1. YFeF6 (Fm-3m), (001) surface plane, t_film = 8.2 Å: DFT-r2SCAN IP 8.46 eV
2. TaMo3 (Fm-3m), (110) surface plane, t_film = 8.9 Å: DFT-r2SCAN surface energy γ 3.01 J m-2
3. Pd9AuSn2 (P4/mmm), neutral Sn vacancy, 24-atom cell, from the pure elements: DFT-PBEsol formation energy 3.71 eV
4. Mg3Y3LuCo2 (Pm): DFT-HSE06 theoretical E_gap 0.00 eV
5. Hf4NbMoN6 (Amm2): DFT-r2SCAN density of electronic states g(E) within roughly 0.4 eV on either side of the Fermi level 0.302 states/eV per atom
6. HfTa3C4 (I4/mmm), vanadium on the tantalum site (site 1 of 2), 1 in every 12 substituted: BEEF-vdW (remark: doubtful: it includes the strain energy of another functional's geometry) substitution energy E_sub 0.72 eV
7. In2AuCoSb2 (R-3m), (11-20) surface plane, t_film = 8.9 Å: r2SCAN+rVV10 work function Φ 4.60 eV
8. bismuth oxyselenide (Bi2O2Se) (C2/c), (100) surface plane, t_film = 4.1 Å: HISS+SOC (remark: doubtful: it includes the strain energy of another functional's geometry) surface energy γ 0.11 J m-2
9. Sc2RuZn4 (P4/nmm), (100) surface plane, t_film = 16.7 Å: TM density of electronic states g(E) within roughly 0.2 eV on either side of the Fermi level 0.298 states/eV per atom
10. Pd6BiO8 (Fm-3m), neutral oxygen monovacancy (VO), 30-atom supercell, referenced to the pure elements: DFT-r2SCAN formation energy 3.02 eV
11. Mg3TaPd4 (P4/mmm): DFT-HSE06 theoretical E_gap 0.00 eV
12. ordered Mg0.5Cd0.5S0.5Te0.5 (R3m): DFT-r2SCAN V/N 29.0 A^3/atom
13. Sb3AsS6, atomically thin sheet: MS-B86bl theoretical largest eigenvalue gap in the neighborhood of the Fermi level 1.111 eV, theoretical E_gap (HOMO-LUMO) 1.111 eV
14. Y3AgIn3Ge2 (P31m), neutral indium monovacancy (VIn), simulation box of 27 atoms: HSEsol density of electronic states g(E) within roughly 0.4 eV on either side of the Fermi level 0.405 states/eV per atom
15. LiFeTi2O6 (R3), neutral oxygen monovacancy (VO) (site 2 of 2), simulation box of 40 atoms: DFT-r2SCAN (remark: not the ground state) total spin moment per cell 18 μ_B, largest local magnetic moment (spin contribution) 3.907 μ_B
16. NiTaO4 (I41md), (110) surface plane, t_film = 9.3 Å: SOGGA IP 7.17 eV
17. AgCu4Al3 (P3m1), (11-20) surface plane, t_film = 6.8 Å: DFT-PBEsol work function Φ 4.39 eV
18. Ti3InO (Cmcm), neutral titanium monovacancy (VTi) (14-fold site), 30-atom supercell, referenced to the pure elements: SevenNet-0 (machine-learned potential) formation energy 1.08 eV
19. PdCu4 (P42/m), zinc on the copper site (ZnCu) (site 2 of 4), 1 in every 32 substituted: DFT-r2SCAN density of electronic states g(E) within roughly 0.4 eV on either side of the Fermi level 0.293 states/eV per atom
20. FeCo3Ge (Cmcm), (001) surface, 4.0 Å film: DFT-HSE06 density of electronic states g(E) within roughly 0.2 eV on either side of the Fermi level 0.144 states/eV per atom, largest local magnetic moment (spin contribution) 3.424 μ_B
21. ordered Cd0.125Hg0.5Zn0.375S (P3m1), aluminum on the zinc site (AlZn) (site 3 of 3), 1 in every 9 substituted: DFT-HSE06 (remark: doubtful: it includes the strain energy of another functional's geometry) substitution energy E_sub 0.32 eV
22. ordered Mg0.4Zn0.6S0.4Te0.6 (R3m), (11-20) surface plane, t_film = 8.4 Å: DFT (LDA) IP 5.68 eV
23. GaB3N3P (P3m1): rev-vdW-DF2 (remark: doubtful) electron band mass 0.49 m0
24. ordered Hf0.5Ti0.5WO4 (Cmm2), hydrogen on the oxygen site (HO) (site 1 of 4), dopant: H, 12.5%: DFT-r2SCAN (remark: doubtful: two programs disagree under PBEsol) lattice constant a 6.785 Å, mean distance between the dopant and its 3 nearest neighbours 2.012 Å, ΔV_atom/V_atom -0.960 %